{"compound": "bare C54-TiSi2(001) surface relative to amorphous HfO2 (OH density 6.7 nm⁻²)", "system": "initial uptake of tetrakis(dimethylamido)hafnium after the inhibitor butanal (100 Pa; a full layer wherever it stays), 10 Pa precursor partial pressure", "method": "transition-state theory on r²SCAN+rVV10 (no better than guessing on published processes)", "remark": "this method missed its lab check on sticking probabilities; first steps on ideal surfaces, not a film's selectivity; one patch of a glass that a learned potential made; the slab has a lower form; this approach missed its lab check on selectivity; uptake on HfO2 is rough; uptake on TiSi2(001) is rough", "log10 of the uptake rate on TiSi2(001) over that on HfO2 (150 °C)": -12.7, "log10 of the uptake rate on TiSi2(001) over that on HfO2 (250 °C)": -12.4}